Calculations on a (100)-cut slab of CuAl8 (~8 Å thick ({110} of the parent cubic lattice), outermost Al replaced by Ga) with DFT (LDA) yield a work function of 4.08 eV.

With hybrid DFT (HSE06), we obtain for In3Al2Ga2P2As5 (Cm) a transverse speed of sound in a polycrystal of 2.900 km/s and an elastic Debye temperature of 330.8 K.